DFT results

Formula  Case  Functional  Remark  Result
β-Ga2O3 (C2/m) with Cl on 1.11% of the O sites (6.3×10²⁰ cm⁻³)  periodic array of neutral dopants, site beside 3 Ga (1 of them tetrahedral), at the undoped r2SCAN lattice, no spin-orbit coupling  TASK on r2SCAN geometries  not checked against measurements  free electrons per dopant 1
3C-SiC:As (F-43m, 0.926% of Si sites, [As] = 4.5×10²⁰ cm⁻³)  regularly spaced neutral dopants, constrained to the pristine r2SCAN cell, no SO coupling  LAK on r2SCAN geometries  not checked against measurements  free electrons per dopant 1
bismuth-doped silicon (Fd-3m) with a substitutional dopant concentration of 7.7×10²⁰ cm⁻³ (1.56 at.%)  regularly spaced neutral dopants, constrained to the pristine r2SCAN cell, no SO coupling  TASK on r2SCAN geometries  not checked against measurements  free electrons per dopant 1
zinc-blende SiC (3C, F-43m) with 6.25% Bi substitution on the C sublattice (3.0×10²¹ dopants/cm³)  regularly spaced neutral dopants, constrained to the pristine r2SCAN cell, no SO coupling  TASK on r2SCAN geometries  not checked against measurements; one dopant per cell can't show mixed charge states  free electrons per dopant 1
Ge (Fd-3m) with As on 0.781% of the Ge sites (3.4×10²⁰ cm⁻³)  periodic array of neutral dopants, at the undoped r2SCAN lattice, no spin-orbit coupling, conduction band edge taken at L  TASK on r2SCAN geometries  not checked against measurements  free electrons per dopant 1
zinc-blende SiC (3C, F-43m) with 3.7% Bi substitution on the C sublattice (1.8×10²¹ dopants/cm³)  regularly spaced neutral dopants, constrained to the pristine r2SCAN cell, no SO coupling  TASK on r2SCAN geometries  not checked against measurements  free electrons per dopant 1
F-43m SiGe containing 7.3×10²⁰ cm⁻³ of Sb_Ge defects (3.12% of Ge sites)  ordered alloy supercell, periodic charge-neutral doping, pristine r2SCAN lattice constants, SOC not included  HSE06 on r2SCAN geometries  not checked against measurements  free electrons per dopant 1; calculated undoped host band gap 1.091 eV
Hf-doped β-Ga₂O₃ (C2/m, 2.5% of Ga sites substituted, 9.5×10²⁰ cm⁻³)  periodically repeated neutral dopants, site with 6 O neighbors, r2SCAN lattice constants of the pristine host, no SOC  r2SCAN meta-GGA  not checked against measurements  free electrons per dopant 1
H-doped β-Ga₂O₃ (C2/m, 1.11% of O sites substituted, 6.3×10²⁰ cm⁻³)  ordered array of neutral impurities, 3 nearest-neighbor Ga of which 1 tetrahedral, pure host's r2SCAN lattice, local symmetry C_s, spin-orbit coupling neglected  TASK on r2SCAN geometries  not checked against measurements; another form is close in energy, and other methods may prefer it  free electrons per dopant 1
ZnO (P63mc) with B on 6.25% of the Zn sites (2.6×10²¹ cm⁻³)  periodic array of neutral dopants, at the undoped r2SCAN lattice, no spin-orbit coupling  TASK on r2SCAN geometries  not checked against measurements  free electrons per dopant 1
heavily As-doped 4H-SiC (P6_3mc) with 2.78% substitution on the Si sublattice (1.3×10²¹ cm⁻³)  charge-neutral periodic doping, quasicubic site bonded to 4 carbon atoms, cell fixed to the undoped r2SCAN lattice, dopant site symmetry 3m, no spin-orbit interaction  LAK on r2SCAN geometries  not checked against measurements; another form is close in energy, and other methods may prefer it  free electrons per dopant 1
GaAs (F-43m) with a substitutional silicon concentration of 1.4×10²¹ cm⁻³ (6.25% of the gallium sublattice)  regularly spaced neutral dopants, constrained to the pristine r2SCAN cell, no SO coupling  TASK on r2SCAN geometries  not checked against measurements  free electrons per dopant 1
Hf-doped ZnO (P63mc, 6.25% of Zn sites substituted, 2.6×10²¹ cm⁻³)  regularly spaced neutral dopants, constrained to the pristine r2SCAN cell, no SO coupling  TASK on r2SCAN geometries  not checked against measurements  free electrons per dopant 2
ZnO (P63mc) with Al on 2.08% of the Zn sites (8.8×10²⁰ cm⁻³)  periodic array of neutral dopants, at the undoped r2SCAN lattice, no spin-orbit coupling  LAK on r2SCAN geometries  not checked against measurements  free electrons per dopant 1
zinc-blende SiC (3C, F-43m) with 3.12% Sb substitution on the Si sublattice (1.5×10²¹ dopants/cm³)  regularly spaced neutral dopants, constrained to the pristine r2SCAN cell, no SO coupling  LAK on r2SCAN geometries  not checked against measurements  free electrons per dopant 1
β-Ga2O3 (C2/m) with Ge on 4.17% of the Ga sites (1.6×10²¹ cm⁻³)  periodic array of neutral dopants, site beside 4 O, at the undoped r2SCAN lattice, site symmetry m, no spin-orbit coupling  TASK on r2SCAN geometries  not checked against measurements; another form is close in energy, and other methods may prefer it  free electrons per dopant 1